DFT results

## ZrMg2O4(010) surface [Pbam]
G0W0@r2SCAN, with the vacuum from r2SCAN results
G0W0 electron affinity: 1.49 eV
ionisation energy of the most stable surface (G₀W₀): 8.05 eV

## Nb2ZnPb3O9(010) surface [Cm]
r²SCAN results
surface formation energy: 0.82 J m⁻²

## IrZr [Cmcm]
r²SCAN results
remark: −2.89 eV on another face
energy of sulfur adsorption with the regularized-restored SCAN (r²SCAN) functional: -2.66 eV

## Mo8Sc7NiBa16O48 [Fmmm]
r2SCAN+U results
volume per atom: 13.7 Å3/atom

## Ga2CuAsS2 [I-4m2]
HSE06 results
computed smallest direct gap: 1.16 eV
computed Eg^SOC: 1.14 eV

## Sn3Be8ReSi4P16 [I-4]
HSE06 results
computed energy band gap: 1.10 eV

## Na2YSnP3O12 [Cc]
HSE06 results
computed energy band gap: 4.63 eV

## CuBaSe2 [P21/c]
r2SCAN+rVV10 results
bulk modulus B: 45 GPa